DFT results

WC predicts that Cu1 In1 Pd2 (P4/mmm, #123) (+2% biaxial strain in the (110) plane) has a computed electronic band gap of 0.0 eV.
HSE06+D3 gives C6H16B2Cl4N2 (P-1, #2) (+4.5% biaxial strain in the (001) plane, other dimensions held) a computed electronic band gap of 7.3 eV.
HSE06 gives Ta1 W7 (P4/mmm, #123) a computed electronic band gap of 0.0 eV.
r²SCANh predicts that Al4 Ca1 Mg4 N8 Sr1 (P1, #1) (+2.25% biaxial strain in the (001) plane, other dimensions held) has a computed electronic band gap of 3.4 eV.
PBEsol gives Ge1 Pr1 Ti1 (P4/nmm, #129) a computed electronic band gap of 0.0 eV.
HISS gives zinc-blende ZnS (F-43m, #216) a computed electronic band gap of 3.9 eV. In the lab, it shows a band gap of 3.6 eV (sphalerite).
HSE06 predicts that A15 V3Pd (Pm-3n, #223) (+1.5% uniaxial strain along [111]) has a computed electronic band gap of 0.0 eV. As measured, unstrained V3Pd (A15, Pm-3n) has a band gap of 0 eV (a metal, no gap).
r²SCAN+rVV10 predicts that Cl16 Ge3 Sn3 (P1, #1) (+1.5% uniaxial strain along [100]) has a computed electronic band gap of 1.9 eV.